Task: estimate the r²SCAN result for PaSn4 (space group P4/mmm, No. 123).
Answer: largest atomic moment 0.58 μB, magnetisation 0.00 T and size of the spin polarisation at Fermi level 0.00 %

Task: estimate the HSE result for Ta2Ir2InSb (space group I-42d, No. 122).
Answer: calculated least direct gap 1.40 eV

Q: What does r²SCAN give for Ba2Y2O5 (space group C2/m)?
A: The formation energy is -3.35 eV per atom.

Task: estimate the r2SCAN+rVV10 result for Rb3Bi2As5 (space group P41, No. 76).
Answer: shear modulus 4 GPa and Young's modulus 12 GPa